Simulation summary

compound, symmetry, case, method, remark, calculated band gap [eV]
LaRa₂SbO₆, R3̄, "ε_[112̄0] = +0.75%, uniaxial", DD-r2SCANH, -, 6.76
Ag₅Nb, P4/mmm, -, HISS, -, 0.00
CdNaCs₂F₆, Fm3̄m, +3.6% equibiaxial strain in (001), DFT (PBEsol), -, 0.00
Cu2HgSnS2TeSe, Cm, -, r2SCAN meta-GGA, -, 0.00
CrBaSO, P2₁/m, -, HSE06 hybrid DFT, doubtful, 1.82
HfLa₂MgO₆, R3̄, lattice parameters set to MgLa₂GeO₆ values, DD-r2SCANH, -, 7.32
Pb3SnS4, C2/m, +0.75% biaxial strain in the (001) plane, HSE03, -, 0.36
TlRb₃Si₂Se₆, P1, -, HSE06 hybrid DFT, -, 2.98